Simulation summary

When Cu₂PtSc₆ (Immm) is calculated with DFT (r2SCAN), the states at the Fermi level per eV per atom of its element (Sc 3d) is 0.88, the states at the Fermi level per eV per atom of its element (Pt 5d) is 0.12 and the states at the Fermi level per eV per atom of its element (Cu 3d) is 0.085.

We ran DFT (r2SCAN) on WNb (Fd-3m) and found that its states at the Fermi level per eV per atom of its element (Nb 4d) is 0.66 and its states at the Fermi level per eV per atom of its element (W 5d) is 0.42.

When Ag₂GeSbTe₄ (P2/m) is calculated with r²SCAN+rVV10, the states at the Fermi level per eV per atom of its element (Te 5p) is 0.35.

When In₃AuZr₁₂ (P4/mmm) is calculated with DFT (r2SCAN), the states at the Fermi level per eV per atom of its element (Zr 4d) is 1.01, the states at the Fermi level per eV per atom of its element (Au 5d) is 0.14, the states at the Fermi level per eV per atom of its element (In 5s) is 0.015 and the states at the Fermi level per eV per atom of its element (In 5p) is 0.18.

When AuCo₂Hf₃ (P4/mmm) is calculated with DFT (r2SCAN), the states at the Fermi level per eV per atom of its element (Hf 5d) is 0.85, the states at the Fermi level per eV per atom of its element (Co 3d) is 0.24 and the states at the Fermi level per eV per atom of its element (Au 5d) is 0.16.

When IrMnLaGe₂ (I-4m2) is calculated with DFT (r2SCAN), the states at the Fermi level per eV per atom of its element (La 5d) is 0.48, the states at the Fermi level per eV per atom of its element (La 4f) is 0.070, the states at the Fermi level per eV per atom of its element (Mn 3d) is 0.39, the states at the Fermi level per eV per atom of its element (Ir 5d) is 0.49, the states at the Fermi level per eV per atom of its element (Ge 4s) is 0.020 and the states at the Fermi level per eV per atom of its element (Ge 4p) is 0.20.

When PdNiLa₂P₂ (P-6m2) is calculated with DFT (r2SCAN), the states at the Fermi level per eV per atom of its element (La 5d) is 0.45, the states at the Fermi level per eV per atom of its element (La 4f) is 0.036, the states at the Fermi level per eV per atom of its element (Ni 3d) is 0.10, the states at the Fermi level per eV per atom of its element (Pd 4d) is 0.13 and the states at the Fermi level per eV per atom of its element (P 3p) is 0.12.

We ran DFT (r2SCAN) on CoNi8Rh4 (C2/m) and found that its states at the Fermi level per eV per atom of its element (Co 3d) is 0.84, its states at the Fermi level per eV per atom of its element (Ni 3d) is 0.89 and its states at the Fermi level per eV per atom of its element (Rh 4d) is 0.79.

We ran DFT (r2SCAN) on HfZr2Zn6 (P6/mmm) and found that its states at the Fermi level per eV per atom of its element (Hf 5d) is 1.38, its states at the Fermi level per eV per atom of its element (Zr 4d) is 1.56 and its states at the Fermi level per eV per atom of its element (Zn 3d) is 0.024.

We ran r²SCAN+U on Mn₂O₃F (Amm2) and found that its states at the Fermi level per eV per atom of its element (Mn 3d) is 0.17, its states at the Fermi level per eV per atom of its element (O 2p) is 0.061 and its states at the Fermi level per eV per atom of its element (F 2p) is 0.053.

We ran DFT (r2SCAN) on ZnRuY₄ (C2/c) and found that its states at the Fermi level per eV per atom of its element (Y 4d) is 0.89, its states at the Fermi level per eV per atom of its element (Ru 4d) is 0.33 and its states at the Fermi level per eV per atom of its element (Zn 3d) is 0.012.

When Ga₅Ba₆O (R-3c) is calculated with DFT (r2SCAN), the states at the Fermi level per eV per atom of its element (Ba 5d) is 0.46, the states at the Fermi level per eV per atom of its element (Ga 4s) is 0.013, the states at the Fermi level per eV per atom of its element (Ga 4p) is 0.32 and the states at the Fermi level per eV per atom of its element (O 2p) is 0.026.